First-principles data

We ran PBEsol on HSE06 geometries on the complex formed by a Ca substitutional on Hf and an interstitial Cu atom in m-HfO2 (charge 0, spin 1/2, about C1 symmetry, nucleus: O with 1 Cu at 1.90 Å, 2 Hf at 2.06 to 2.14 Å and 1 Ca at 2.33 Å, 1.9 Å from the atom with the most spin) and found that its isotropic ¹⁷O hyperfine coupling a is -38.0 MHz, its axial ¹⁷O hyperfine coupling b (A∥ = a + 2b) is -17.2 MHz, its quadrupole coupling eQVzz/h of ¹⁷O is -4.09 MHz and its net spin on the atom (in its Voronoi cell) is 0.105 electrons.